Simulation summary

[transition-state theory on ωB97M-V//r2SCAN+rVV10 with a CCSD(T) cluster correction] Si(100)-(2×1) passivated with one F per dimer atom (two per dimer), etch step (*Si)2SiF2 + HF(g) → (*Si)SiF3 + *SiH (HF breaking the Si-Si back bond; once the site has reacted with 1 F2), 1.18 nm² cell (remark: r2SCAN+rVV10 missed its lab check on barriers): common logarithm of the reaction frequency per free site in s⁻¹ at 25 °C, gas supplied at 1 Torr = -20.6, common logarithm of the reaction frequency per free site in s⁻¹ at 250 °C, gas supplied at 1 Torr = -10.6, common logarithm of the reaction frequency per free site in s⁻¹ at 600 °C, gas supplied at 1 Torr = -5.2, log10 k (k in s⁻¹) at 25 °C, starting from the adsorbed state = -15.6, log10 k (k in s⁻¹) at 250 °C, starting from the adsorbed state = -3.7, log10 k (k in s⁻¹) at 600 °C, starting from the adsorbed state = 2.6
[HSE06] rutile TiO2 (P42/mnm), interstitial H next to interstitial H, charge 0, spin 1, about C1 symmetry, nucleus: Ti with 6 O at 1.99 to 2.04 Å, 5.46 Å from the atom with the most spin: net spin within the atom's Voronoi cell = 0.711 electrons, s-orbital spin population in the atom's PAW sphere = 0.006 electrons, l = 1 component of the spin population in the atom's PAW sphere = 0.006 electrons, d-projected spin magnetization within the atom's PAW sphere = 0.691 electrons
[harmonic transition-state theory on optB88-vdW//rev-vdW-DF2] reaction Ti(NH2)I2* + H* → Ti(NH2)I* + HI* on the N/Ti-terminated TiN(100) surface (remark: the same calculation in rev-vdW-DF2 missed its lab check on barriers; only an estimate, as no saddle converged): base-10 logarithm of the per-site forward rate constant in s⁻¹ at 200 °C and unit coverages = -6.3, base-10 logarithm of the per-site forward rate constant in s⁻¹ at 300 °C and unit coverages = -2.8, base-10 logarithm of the per-site forward rate constant in s⁻¹ at 400 °C and unit coverages = -0.5, log10 of the reverse rate coefficient in s⁻¹ per surface site at 300 °C, for unit coverages of the reacting species = 12.9
[PBEsol] Mg2Pb intermetallic (Pnma), r2SCAN structure, axes b < a < c: average carrier speed at the Fermi level = 7.44 ×10⁵ m/s
[LAK] tungsten cobalt boride W2CoB2 (Immm) (remark: not checked against measurements): a-axis ρ₀λ figure of merit in the constant-mean-free-path approximation = 10.3 ×10⁻¹⁶ Ω m², b-axis ρ₀λ figure of merit in the constant-mean-free-path approximation = 7.98 ×10⁻¹⁶ Ω m², c-axis ρ₀λ figure of merit in the constant-mean-free-path approximation = 15.0 ×10⁻¹⁶ Ω m², product of bulk resistivity and electron mean free path, averaged over current directions, with constant mean free path = 10.4 ×10⁻¹⁶ Ω m²
[PBEsol] Dy/Ta co-substituted rutile TiO2 (1 Dy and 1 Ta per 8 f.u., each replacing one Ti), lowest arrangement found, stress-free, space group Cm, the ideal rutile cell's axes a ≤ b (remark: not checked against measurements; the cell is polar, so this may be a frozen ferroelectric's response; undoped rutile TiO2 comes out much too soft; includes local shifts around the defects): formal-charge ionic polarization = 5.7 μC cm⁻²
[DD-RSH-CAM] Al2MgO4 spinel, molybdenum incorporated on the aluminum sublattice (remark: less sure for a partly filled d or f shell; a charge may not be stable; the host's gap may be too wide): E(-/2-) - E_VBM = 8.99 eV, E_CBM - E(-/2-) = 0.24 eV
[HSE06-D3(BJ)//r2SCAN+rVV10] hydroxylated monoclinic ZrO2(-111), with 4.5 bridging OH per nm², reaction Ru(tmm)(CO)3 → Ru(tmm)(CO)2* + CO (Ru(tmm)(CO)3 = tricarbonyl(trimethylenemethane)ruthenium) at a full inhibitor layer of butanethiol (bound by BuSH + OH* → C4H9S* + H2O; 3.0 per nm²), 1.33 nm² cell (remark: not checked against measurements; an unconfirmed saddle): ETS − E(separated reactants) = 1.11 eV, transition-state energy relative to the adsorbed state = 2.01 eV, inhibitor-induced shift in transition-state energy (inhibited minus uninhibited surface, each at its best site) = 0.40 eV
[r2SCAN+rVV10] vacancy-compensated Ga-doped Pca2₁ Hf0.5Zr0.5O2, Ga on 6.25% of cation sites and vacancies on 1.56% of O sites, (111) film at +2% biaxial strain, one quasi-random Hf15Zr15Ga2O63 cell, uniform polarization reversal with the polar and spacer layers swapping roles (remark: not checked against measurements; probably an upper bound): polarization switching barrier = 29.3 meV per formula unit
[rev-vdW-DF2] OH-terminated amorphous SiO2 (4.1 OH nm⁻²), band of the C-H stretch of CH2 bonded to C and N (the lower in wavenumber of 2 such; one mode per cell) at the reacting site after the step O-H* + Hf(NEtMe)4 → O-Hf(NEtMe)3* + HNEtMe, 1.5 nm² cell (remark: not checked against measurements; one small patch, and a learned potential made the glass; the product may have lower forms): IR intensity per cell with the field normal to the surface = 15 km/mol
[r2SCAN-D4//ωB97X-D3(BJ)] gas-phase ion-pair formation e⁻ + GeMe2(OMe) → GeMe(OMe)⁺ + CH3⁻ + e⁻ (remark: not checked against measurements): minimum energy thermochemically required for the reaction at 0 K = 9.72 eV
[HSE06 on r2SCAN geometries] Si3N4, silicon recoil atom, β-Si3N4 structure, bonded to 4 N, 182-atom cell at 0 K, kicked along [0.18 -0.36 0.18 -1], 49° from pointing at a bonded neighbour, on a line that passes 0.8 Å from the Si atom 4.1 Å ahead, one trajectory after a recoil of 67.5 eV (remark: not checked against measurements): E_stored (relaxed defect configuration) = 9.50 eV
[HSE06-D3(BJ)//r2SCAN+rVV10] amorphous Si2N2O with 1.7 NH2, 3.4 OH and 3.4 NH per nm², reaction NH2* + aniline → NHPh* + NH3 (surface group's replacement), 1.18 nm² cell (remark: not checked against measurements; a higher saddle may lie on the way; its edge-sharing tetrahedra may be unusually reactive; one patch of a glass that a learned potential made): barrier height ΔE‡ referenced to the adsorbed reactant state = 1.65 eV, relative energy of the TS (separated reactants = 0) = 0.74 eV, reverse barrier from the adsorbed products = 1.44 eV, overall kinetic barrier (largest E_later − E_earlier over all pairs of states, counting desorption) = 1.65 eV
[PBEsol] O-deficient, Mg-doped monoclinic ZrO2 (P21/c), 6.25% of cation sites holding Mg and 3.12% of O sites empty for charge neutrality, stress-free, one quasi-random Zr30Mg2O62 cell (remark: not checked against measurements): energy relative to the polar orthorhombic Pca2_1 phase = -53.6 meV per formula unit
[optB88-vdW//rev-vdW-DF2] reaction Sc(Me-amd)3(g) + 3/2 [AlI3]2(g) + 3 H2(g) → Al3Sc(s) + 3 CH3CHNCH3(g) + 3 HCN(g) + 9 HI(g), Me-amd: N,N'-dimethylacetamidinate (remark: this method missed its lab check, putting depositions too far uphill): ΔE_rxn (electronic) = 18.49 eV, reaction free energy at 200 °C with each gas at 1 bar = 10.74 eV, reaction free energy at 300 °C with each gas at 1 bar = 9.34 eV, reaction free energy at 400 °C with each gas at 1 bar = 7.96 eV
[LAK on r2SCAN geometries] amorphous InZnO_x (In/Zn = 1/1), O atom (bonded to 1 In and 3 Zn at 1.96 to 2.17 Å), defect-free, quenched sample 2 (remark: such values missed their lab check; a learned potential made the glass; the sign means little, as η is near 1): ¹⁷O quadrupole coupling constant (C_Q) = 2.15 MHz
[rev-vdW-DF2//r2SCAN+rVV10] bare Ni(111) surface, 0.62 nm² cell: work function = 5.35 eV
[PBEsol ΔSCF on r2SCAN geometries] α-Al2O3 (R-3c), bismuth incorporated on the aluminum sublattice, charge -2, atom: Al with 6 O at 1.89 to 2.18 Å, 2.8 Å from the defect (remark: such values missed their lab check, which had only other elements; less sure, as charge may have moved towards the hole): Al 2p XPS chemical shift relative to the defect-free host = -1.05 eV
[r2SCAN] polar orthorhombic (Pca21) HfO2 with In on 6.25% of the cation sites and compensating vacancies on 1.56% of the O sites, stress-free, one quasi-random Hf30In2O63 cell, uniform polarization reversal with the polar and spacer layers swapping roles (remark: not checked against measurements): reaction energy of polarization switching, E_final − E_initial, without dopant rearrangement = 7.8 meV per formula unit, half the switched polarization along c = 48.5 μC cm⁻²
[HISS] tungsten on the gallium site near the interface of a-Al2O3 on a-InGaZnO4, 0.5 Å into the amorphous InGaZnO4 from interface 1 (remark: one site in one model; one charge is only metastable; the glass itself may hold the carrier; includes a wider rearrangement of the stack; the same calculation in HSE06 missed its lab check): Fermi level above the amorphous InGaZnO4 VBM at which charge states +3 and +2 have equal formation energy = 4.31 eV
[harmonic transition-state theory on optB88-vdW//rev-vdW-DF2] the reaction SiClN(C(CH3)(NCH3))(CH3)* → Me-amd* + SiCl* on Ni-terminated δ-Ni2Si(100) (axes b < a < c), Me-amd: N,N'-dimethylacetamidinate (remark: the same calculation in rev-vdW-DF2 missed its lab check on barriers): log10 of the forward rate constant in s⁻¹ at 200 °C = 6.0, log10 of the forward rate constant in s⁻¹ at 300 °C = 7.1, log10 of the forward rate constant in s⁻¹ at 400 °C = 7.9, log10 of the reverse rate coefficient in s⁻¹ per surface site at 300 °C, for unit coverages of the reacting species = 9.5
[HSE06] B-Ta2O5 (C2/c), Ru on Ta's site, with the pure elements as reservoirs (remark: a hybrid suits this metal reservoir poorly; not checked against measurements): E_form at the VBM (q = -1) = 10.14 eV, E_form at the VBM (q = -2) = 13.20 eV, E_form at the VBM (q = -3) = 17.09 eV
[r2SCAN-D4//ωB97X-D3(BJ)] Cl atom loss from gaseous CFClI to form CFI (remark: not checked against measurements): dissociation energy at 0 K = 2.93 eV
[r2SCAN on r2SCAN+rVV10 geometries] free-standing (001) slab of polar orthorhombic (Pca21) ZrO2 with 6 cation layers, polar axis c, 1×2 cell, with 2 × (OH⁻ added on the positive face and H⁺ added on the negative face), doped with 1 Si for Zr per 53 Å² cell, dopants in the outermost cation layer at the polarization's negative face (remark: not checked against measurements; sensitive to the arrangement of H): change in vacuum-level discontinuity on dopant incorporation (surface with positive polarization charge minus surface with negative polarization charge) = -0.96 eV
[r2SCAN] junction formed by inserting 4 atomic layers of (110)-oriented bcc tungsten between two (110) faces of bcc molybdenum, listed from the bottom up, strained by up to 0.4%, close-packed rows parallel (remark: an idealized interface): areal Bader charge density of the bottom Mo = 0.7 e/nm², net Bader charge per unit area of the W = -1.4 e/nm², top Mo net Bader charge per unit interface area = 0.7 e/nm²
[r2SCAN+rVV10//rev-vdW-DF2] Mo(N(CH3)2)3 adsorbed on Mo(111) (remark: the same calculation in rev-vdW-DF2 missed its lab check): formation energy relative to Mo(s), CH4(g), NH3(g) and H2(g) = 2.39 eV
[harmonic transition-state theory on optB88-vdW//rev-vdW-DF2] CHCHCHCHCHCO* → CCHCHCHCHCO* + H* on Rh(111) (remark: the same calculation in rev-vdW-DF2 missed its lab check on barriers): log10 of the forward rate constant in s⁻¹ at 200 °C = 9.9, log10 of the forward rate constant in s⁻¹ at 300 °C = 10.5, log10 of the forward rate constant in s⁻¹ at 400 °C = 10.9, log10 of the reverse rate coefficient in s⁻¹ per surface site at 300 °C, for unit coverages of the reacting species = 8.2
[r2SCAN] zinc-blende Ge0.5Si0.5, carbon incorporated on the silicon sublattice, ordered model, neutral: off-centre shift of carbon relative to the lattice site = 0.00 Å
[r2SCAN] N dangling bond (backed by three Ga) with added H near the interface of Al2SiO5 on GaN(0001), 1.2 Å into the GaN from interface 2, the N face, (000-1), of GaN against Al2SiO5 (remark: one site in one model; a lower structure may be missing; not checked against measurements): reaction energy ΔE of passivation by atom exchange with H2 molecules, for a Fermi level in the middle of the GaN band gap (ΔE < 0 if exothermic) = -2.13 eV
[ωB97X-D3(BJ)] the reactant complex of the gas-phase reaction MoOF4 + SiH(NH2)3 → MoH(O)F3 + SiF(NH2)3, singlet; second reactant: a molecular model of a hydride on nitride; surface modeled: silicon nitride: distance between the Si and F atoms that become bonded in the reaction = 3.00 Å, Mayer bond order for the silicon–fluorine bond established in the course of the reaction = 0.02
[HSE06 on r2SCAN+rVV10 geometries] rock salt Al0.67Sc0.33N with Y on 8.33% of the cation sites, stress-free, one quasi-random Al28Sc16Y4N48 cell (remark: not checked against measurements): valence-band-edge shift from the wurtzite phase, referenced to the anions = 1.07 eV, shift of the conduction band minimum from its wurtzite-phase value, referenced to the anions = -1.13 eV
[HSE06] m-HfO2, copper incorporated on the hafnium sublattice, net spin 2 μB at charge -1 and 1 μB at charge -2, in a metastable form at charge -2 (remark: the spin is unsure; such values missed their lab check): full width at half maximum of the emission band at 0 K for electron capture at charge -1 = 0.53 eV